{"compound": "tetragonal Na5F4Br", "space_group": "I4/m, #87", "method": "DFT-LDA", "ΔH_f [eV per atom]": -2.57}